Computed values

When low-density amorphous InGaZnO₄ (mass density 5.53 g/cm³) containing an H_i defect (Fermi level at the conduction band minimum, against ½H2) is calculated with HSE06 (remark: a learned potential made the glass; the activation energy is too high, to judge by measurements), the standard deviation among samples of the sum E_f(most stable site) + long-range E_m, charge +1 is 0.10 eV.
We ran PBEsol on w-AlN:Lu with Lu at 33.3% of cation sites ((0001) film at 0% biaxial strain, one quasi-random Al32Lu16N48 cell, single domain) (remark: the same calculation in r2SCAN+rVV10 missed its lab check) and found that its d33,eff of a clamped film along the film normal is 10.81 pm/V.
We ran a collision-limit estimate on ωB97M-V//PBE0-D3(BJ) on the gas-phase reaction AlBr3(AsH3) → AlBr3 + AsH3 (remark: not checked against measurements) and found that its log10 of an upper bound on the high-pressure rate constant in s⁻¹ at 200 °C is 11.0, its log10 of an upper bound on the high-pressure rate constant in s⁻¹ at 300 °C is 12.1 and its log10 of an upper bound on the high-pressure rate constant in s⁻¹ at 400 °C is 12.9.
When an O atom (bonded to 1 In and 3 Zn; 3.50 Å from the defect) at an O vacancy holding one H (charge -1; as H on metal; the missing O was bonded to 3 In; nearest metals In at 2.1 Å, In at 2.1 Å, In at 2.3 Å, In at 3.5 Å and Zn at 3.5 Å) in a-InZnO (In:Zn = 1:5) is calculated with LAK on r²SCAN geometries (remark: such values missed their lab check; a learned potential made the glass; it may ionize in a larger cell; metals trap two of the electrons, and in HSE06 such forms are almost never as stable as charge +1), the ¹⁷O quadrupole coupling C_Q (eQV_zz/h) is 2.74 MHz.
We ran HSE06 on As on O's site in wurtzite ZnO in P63mc (charge +1, spin 1, about C1 symmetry, nucleus: Zn with 3 O at 1.92 Å and 1 As at 2.47 Å, 2.47 Å from the atom with the most spin) (remark: the isotropic part lacks core polarization) and found that its ⁶⁷Zn isotropic hyperfine interaction A_iso is -4.79 MHz and its b(⁶⁷Zn) (hyperfine convention A∥ = a + 2b) is 5.40 MHz.
We ran r²SCAN on a Ga atom (bonded to 4 O; 3.52 Å from the defect) at an O vacancy holding two H (charge 0; as two H on metals; the missing O was bonded to 4 Zn; nearest metals Zn at 1.7 Å, Zn at 1.8 Å, Zn at 2.8 Å, Zn at 2.9 Å and Zn at 3.7 Å) in amorphous Ga-Zn oxide (Ga:Zn = 1:5) (remark: such values missed their lab check; a learned potential made the glass; the sign means little, as η is near 1) and found that its ⁷¹Ga NMR quadrupolar coupling parameter C_Q is -12.7 MHz and its electric field gradient asymmetry parameter is 0.96.
We ran r²SCAN+rVV10 on the reaction PH3(g) → PH2* + H* (dissociative adsorption) at two bonded surface atoms (bare Ge and bare Ge) on otherwise H-covered Ge(110) (1.36 nm² cell) and found that its change in activation energy on including ZPE, with the adsorbed state as the initial state is -0.10 eV, its ZPE correction to the apparent activation barrier, measured from the separated reactants is -0.03 eV, its ΔZPE_ads before reaction is 0.08 eV and its zero-point vibrational energy (ZPVE) correction to the reaction energy of the product relative to the separated reactants is 0.04 eV.
When a free-standing (110) nanofilm (thickness 2.95 nm) of Al1 Ru1 in Pm3̄m, #221 (14 atomic layers, with 7.9 N atoms/nm² adsorbed in an ordered layer on the top face, 300 K, current along [001], by projection on atomic spheres) is calculated with r²SCAN (remark: magnetic here, unlike the bulk, perhaps spuriously; functionals differ widely on its moments), the ballistic conductance projected onto layer 6 from the top (Al + Ru), normalized to the total is 7.3 %, the ballistic conductance projected onto layer 7 from the top (Al + Ru), normalized to the total is 7.3 %, the ballistic conductance projected onto layer 8 from the top (Al + Ru), normalized to the total is 7.3 %, the ballistic conductance projected onto layer 9 from the top (Al + Ru), normalized to the total is 7.5 %, the ballistic conductance projected onto layer 10 from the top (Al + Ru), normalized to the total is 7.5 % and the ballistic conductance projected onto layer 11 from the top (Al + Ru), normalized to the total is 7.4 %.
When an a-Al₂O₃ dielectric layer contacted on both sides by Mo(110) (interface 2) is calculated with r²SCAN (remark: one small model of the interface; the same calculation in HSE06 failed its lab check on electron barriers), the p-type Schottky barrier height (Fermi level to oxide VBM) is 2.99 eV.
When β-Ga₂O₃ (C2/m) with substitutional Ti_Ga at a concentration of 1.6×10²¹ cm⁻³ (4.17% of Ga sites) (periodic array of neutral dopants, site beside 6 O, at the undoped r2SCAN lattice, site symmetry m, no spin-orbit coupling) is calculated with LAK on r²SCAN geometries (remark: not checked against measurements; one dopant per cell can't show mixed charge states; dopant states pin the Fermi level, so the carrier count is an estimate), the no. of mobile electrons per dopant atom is 0.02.
When interstitial copper (Cuᵢ) in zinc-blende GaP in F4̄3m, #216 is calculated with HSE06 (remark: a lower state may be missing; this method missed its lab check), the maximum stable charge state is 1 e and the minimum stable charge state is 0.00 e.
We ran optB88-vdW//rev-vdW-DF2 on the surface dissociation step CHNH* + * → HCN* + H* on Al/Sc-terminated Al₃Sc(111) (remark: not checked against measurements) and found that its Δ_rE for separately adsorbed species is 0.08 eV.
When the reaction CH3* + H* → CH4(g) (recombinative desorption) at the two atoms of the upper terrace's last dimer (Si-CH3 and Ge-H) on otherwise clean Si(001)-2×1 with rebonded SB steps (4.73 nm² cell) is calculated with HSE06-D3(BJ)//r²SCAN+rVV10 (remark: not checked against measurements; a structure isn't fully relaxed; its electronic state is in doubt; other bonds change too; the steps were kept buckled, though a level form with spins is lower in some methods), the reaction energy to the separated products is 1.36 eV and the E_des (product) is 0.00 eV.
We ran r²SCAN + spin-orbit coupling + Boltzmann transport with a constant mean free path on SrIn4 in I4/mmm (r2SCAN structure) (remark: the same calculation in r2SCAN missed its lab check; so anisotropic that a polycrystal's value can lie far from the mean) and found that its apparent carrier density 1/(e·abs(⟨R_H⟩)) at 295 K is 0.579 ×10²² cm⁻³ and its μ_Hall/ℓ (T = 295 K, MFP ℓ in nm) is 3.58 cm²/(V s).
We ran r²SCAN on a Ga atom (bonded to 4 O; 3.73 Å from the defect) at an O vacancy holding one H (charge -1; as H on metal; the missing O was bonded to 2 Ga and 1 Zn; nearest metals Ga at 1.9 Å, Zn at 1.9 Å, Ga at 2.4 Å, Zn at 3.2 Å and Ga at 3.3 Å) in a-GaZnO (Ga:Zn = 1:1) (remark: such values missed their lab check; a learned potential made the glass; metals trap two of the electrons, and in HSE06 such forms are almost never as stable as charge +1) and found that its ⁷¹Ga NMR quadrupolar coupling parameter C_Q is 15.3 MHz and its electric field gradient asymmetry parameter is 0.48.
We ran rev-vdW-DF2//r²SCAN+rVV10 on Zr(NMe2)4 adsorbed on hydroxylated α-Al2O3(0001), with 15.3 bridging OH per nm² (coverage 0.73 per nm², intact) (remark: not checked against measurements) and found that its E_ad (negative values indicate attraction to the surface) is -1.29 eV.
We ran r²SCAN+rVV10//rev-vdW-DF2 on Si(CH₃)₂(CHCH₂)(a) → Si(CH₃)(CHCH₂)(a) + CH₃(a), θ-CuAl₂(001), Al termination (remark: the same calculation in rev-vdW-DF2 missed its lab check) and found that its barrier height from the adsorbed reactant to the transition state is 1.24 eV.
When the reaction RuCp2 → C10H9Ru* + H* (by C-H scission; RuCp2 = bis(cyclopentadienyl)ruthenium) on clean W(110) (1.13 nm² cell) is calculated with RPBE//r²SCAN+rVV10 (remark: r2SCAN+rVV10 missed its lab check on barriers; crowded by its periodic images; the adsorbed molecule has a nearly broken bond), the surface reaction barrier starting from the adsorbed state is -0.09 eV.
When hcp Ru asymmetric 22° GB (10 9̄ 1̄ 7)/(5 1̄1 6 7) with interstitial C (site ranked 2 of 101 from the most stable by a learned potential, 0.84 solute atoms per nm²) is calculated with LAK + Landauer transport (remark: the same calculation in r2SCAN missed its lab check on pure metals' clean boundaries; the solute changed the boundary's structure; may not be converged), the ΔRA relative to the clean boundary is -0.021 fΩ m², the areal resistance is 0.643 fΩ m², the average electron reflection coefficient, incident from the (10 9̄ 1̄ 7) grain is 50.0 %, the average electron reflection coefficient, incident from the (5 1̄1 6 7) grain is 51.2 % and the conductance per area from the Landauer formula is 0.7866 ×10¹⁵ S/m².
We ran r²SCAN+rVV10 on an N atom (in C12H31N4W; bonded to C and W; N-C 1.45 Å, N-W 1.76 Å) of reacted W(NtBu)2(NMe2)2 (turned into C12H31N4W (with H from the slab, on O)) on α-quartz SiO2(0001) with 9.7 geminal silanols per nm² (coverage 0.70 per nm²) (remark: other products may be lower) and found that its height z (z = 0 at the top heavy atom of the adsorbate-free surface) is 2.8 Å.
When the reaction CHCO* → CH* + CO* on Co(0001) is calculated with harmonic transition-state theory on RPBE//rev-vdW-DF2, the log10 of the rate constant of the forward reaction in s⁻¹ at 200 °C is 9.6, the log10 of the rate constant of the forward reaction in s⁻¹ at 300 °C is 10.3, the log10 of the rate constant of the forward reaction in s⁻¹ at 400 °C is 10.7 and the log10 k_b (s⁻¹ per site, unit coverages) at 300 °C is 4.7.
When the reaction Si-CH3 + H2 → Si-H + CH4 of one molecule with one Si-CH3 bond in organosilicate glass (SiCOH) with one methyl group to three Si (modelled as Si30C10O55H30) (at one 1.83 Å bond picked for a low transition state, with the attacked Si bonded to 3 O and 1 C, and the leaving C to 3 H and 1 Si at angles of 107°, 112° and 113° to the bond) is calculated with PBE0-D3(BJ) on r²SCAN+rVV10 geometries (remark: the same calculation in r2SCAN+rVV10 missed its lab check on reaction energies; the glass is a bond-switching model), the reaction energy ΔE (from the isolated molecule and bare glass, byproduct released as gas, negative if favorable) is -0.10 eV.
When protonation of adsorbed acac by CH₃OH* to form Hacac* and CH₃O* on Rh(211) (Hacac: acetylacetone (enol), acac: acetylacetonate) is calculated with harmonic transition-state theory on rev-vdW-DF2 (remark: this method missed its lab check on barriers), the lg(k_f/s⁻¹) at 200 °C, site-normalised, unit coverages is 9.1, the lg(k_f/s⁻¹) at 300 °C, site-normalised, unit coverages is 9.5, the lg(k_f/s⁻¹) at 400 °C, site-normalised, unit coverages is 9.8 and the log10 k_b (s⁻¹ per site, unit coverages) at 300 °C is 8.3.
When HfO₂ with the monoclinic P21/c structure and 6.25% cationic substitution by C (stress-free, one quasi-random Hf30C2O64 cell) is calculated with HSE06 on r²SCAN+rVV10 geometries (remark: not checked against measurements), the calculated band gap E_g (counting any defect levels) is 5.75 eV.